{"formula": "ScB3N4", "sg": "Pmm2", "xc": "PBE+D3(BJ)", "average DOS within approximately ±0.2 eV of the Fermi level [states/eV per atom]": 0.136}